Simulation summary

When lanthanum scandium antimonide (LaScSb₂) [R3̄m, rhombohedral] is calculated with r2SCAN+rVV10, the reflectance trough wavelength is 510 nm and the dip reflectance is 40 %.
When Ni₂Ta₂GeSi [Pmc2₁, orthorhombic] is calculated with r²SCAN, the formation energy is -0.6 eV per atom.
When intermetallic La₆Co₂Rh [P3̄1m, trigonal] is calculated with r2SCAN+rVV10, the ρλ figure of merit along the worst transport axis is 17.4 ×10⁻¹⁶ Ω m².
We ran HSE on strontium nickel platinum silicide (Sr₂NiPt₄Si₃) [P4̄m2, tetragonal] and found that its calculated bandgap energy is 0.0 eV.
We ran r2SCAN+rVV10 on H₂Te [P2₁/m, monoclinic] and found that its shortest H–H distance is 0.75 Å and its shortest Te–Te distance is 2.92 Å.
We ran r2SCAN+rVV10 shifted to the HSE06 gap on C₁₆H₁₂ClNOS [P1̄, triclinic] and found that its refractive index at 589 nm in a direction 37° from the b axis is 1.66, its refractive index for 589 nm light polarised at an angle of 40° to the a-axis is 1.92 and its refractive index at 589 nm at 19° to the c axis is 2.04.
We ran r²SCAN on HgIn8 [I4/mmm] and found that its N(EF) including spin-orbit coupling is 0.42 per eV per atom.
We ran r²SCAN on Co2PdPt [Cmmm] and found that its CIELAB lightness L* is 85, its color coordinate a* is -1, its CIE b* is 3 and its colour coordinate C* (CIELAB) is 3.
When C₂₂H₃₀N₄O₆ [P1̄, triclinic] is calculated with r2SCAN+rVV10, the shear modulus is 4.9 GPa, the Young's modulus is 13.1 GPa, the Poisson ratio is 0.33, the density ρ is 1.41 g/cm^3, the bulk modulus is 12.0 GPa and the universal anisotropy index A^U is 2.8.
We ran HSE on YOS [Cmce, orthorhombic] and found that its calculated direct band gap is 3.08 eV and its calculated band gap in the presence of spin-orbit coupling is 2.17 eV.
We ran r²SCAN on intermetallic MnNi₄Zn₅ [P4/mmm, tetragonal] and found that its C11 is 206 GPa, its C12 is 76.0 GPa, its C13 is 132 GPa, its C33 is 161 GPa, its C44 is 112 GPa and its C66 is 75.1 GPa.
When C₁₀H₈Cl₂Cu₂N₂ [P2₁/c, monoclinic] is calculated with r2SCAN+rVV10, the mean Bader charge on nitrogen atoms is -1.31 e, the mean Bader charge on hydrogen atoms is 0.09 e, the mean Bader charge on copper atoms is 0.67 e, the mean Bader charge on carbon atoms is 0.19 e and the mean Bader charge on chlorine atoms is -0.67 e.
We ran r²SCAN on intermetallic HfNbMo [Imma, orthorhombic] and found that its Hf 5d projected DOS at the Fermi level (states/eV per Hf atom) is 1.15, its Nb 4d projected DOS at the Fermi level (states/eV per Nb atom) is 0.73 and its Mo 4d projected DOS at the Fermi level (states/eV per Mo atom) is 0.51.
We ran r2SCAN shifted to the HSE06 gap on double perovskite Ba2CdWO6 [Fm-3m] and found that its direct-transition absorption onset at α = 10 × 10⁴ cm⁻¹ is 4.91 eV, its direct contribution to the absorption coefficient at 589 nm is 0.00 per μm and its maximum theoretical PV efficiency for a 0.5-micrometer-thick absorber (direct absorption only) is 0.0 %.
We ran r2SCAN + SOC on La2W2O9 [P-1] and found that its energy separation of the spin-split valence bands is 0.00 meV, its α (VB spin splitting) is 0.00 eV Å, its CB spin splitting is 0.00 meV and its linear spin-splitting coefficient of the conduction band is 0.00 eV Å.
We ran r²SCAN on Ca3Zn2Al9 [Immm] and found that its Drude plasma frequency is 4.29 eV, its square root of the mean-square Fermi velocity is 6.76 ×10⁵ m/s, its product of resistivity and mean free path is 19.0 ×10⁻¹⁶ Ω m², its ħω_p,min is 3.94 eV, its maximum plasma frequency is 4.80 eV and its ρλ along the most favorable axis is 15.4 ×10⁻¹⁶ Ω m².
When sodium plutonium chloride (Na₃PuCl₈) [P2, monoclinic] is calculated with r2SCAN+rVV10, the cell volume per atom is 28 Å³ per atom.
When La5Au2N2 [Ima2] is calculated with r2SCAN+rVV10, the ρλ figure of merit along the worst transport axis is 63.4 ×10⁻¹⁶ Ω m².
When Hg [R3̄m, rhombohedral] is calculated with r²SCAN, the CIELAB lightness L* is 73, the color coordinate a* is -7, the CIE b* is -18 and the colour coordinate C* (CIELAB) is 19.
We ran r2SCAN+rVV10 on copper indium chloride (CuInCl₄) [I4̄, tetragonal] and found that its chlorine 3p band centre (filled states only, valence band top at zero) is -3.85 eV.
We ran r2SCAN+rVV10 on rubidium lead bismuth bromide (RbPbBiBr₆) [P3̄1c, trigonal] and found that its mn* parallel to the (001) plane is 0.58 m_e and its electron m* (∥ c) is 1.6 m_e.
When RbPdAs [C2/m] is calculated with r2SCAN+rVV10, the shortest Pd–As bond length is 2.46 Å and the shortest Rb–Pd bond length is 3.12 Å.
When La₂AsTe [P4/mmm, tetragonal] is calculated with r2SCAN+rVV10, the shortest La–As bond length is 3.16 Å and the shortest La–Te bond length is 3.16 Å.
In experiments on MgV2O4 (spinel, Fd-3m), the density is 4.246 g/cm³ (X-ray density). When magnesium vanadium oxide (MgV₂O₄) [P1, triclinic] is calculated with r2SCAN+U, the convex hull distance ΔE_hull is 27 meV per atom and the density ρ is 4.22 g/cm^3.
When denningite-type MnCuTe₄O₁₀ is calculated with HSE, the size of the largest magnetic moment inside any manganese atomic sphere is 4.34 μ_B and the size of the largest magnetic moment inside any copper atomic sphere is 0.77 μ_B.
We ran r2SCAN+U on magnesium titanium vanadium oxide (MgTi₃V₅O₁₆) [P1, triclinic] and found that its shortest V–O bond length is 1.68 Å, its shortest Ti–O bond length is 1.82 Å and its shortest Mg–O bond length is 2.00 Å.
When rubidium niobium iodide (Rb₂NbI₆) [C2/m, monoclinic] is calculated with r2SCAN+rVV10 shifted to the HSE06 gap, the static index of refraction (electronic only) is 2.24, the clamped-ion dielectric permittivity ε(∞) is 5.02, the n(589 nm) is 2.68, the Δn (long-wavelength limit) is 0.168, the birefringence at 589 nm is 0.445 and the direct-transition absorption onset at α = 1 × 10⁴ cm⁻¹ is 2.28 eV.
We ran r²SCAN on Ti₃CuLa₂Ca₂O₁₂ [P4/mmm, tetragonal] and found that its mn* parallel to the (001) plane is 0.43 m_e.
When lithium thallium barium bromide (LiTlBaBr₄) [P2₁/m, monoclinic] is calculated with r2SCAN+rVV10, the shortest Li–Br bond length is 2.44 Å, the shortest Ba–Br bond length is 3.20 Å and the shortest Tl–Br bond length is 3.23 Å.
We ran r2SCAN+rVV10 on CaC₈O₄F₄·4H₂O [P2₁/m, monoclinic] and found that its bulk modulus B is 35 GPa.
When intermetallic BaCa₂Bi₂ [P3̄m1, trigonal] is calculated with r2SCAN+rVV10, the shear modulus is 17.5 GPa, the Young's modulus is 44.0 GPa, the Poisson ratio is 0.26, the density ρ is 5.26 g/cm^3, the bulk modulus is 29.9 GPa and the universal anisotropy index A^U is 0.44.
We ran r²SCAN on Sm3Os [Pnma] (remark: metallic, and in good metals electrons carry most of the heat) and found that its Pugh's ratio B/G is 2.43, its longitudinal elastic wave velocity (vl) is 3.11 km/s, its vt is 1.61 km/s, its average elastic wave velocity vm is 1.80 km/s, its Debye temperature is 176 K and its amorphous limit of the lattice thermal conductivity is 0.38 W m-1 K-1.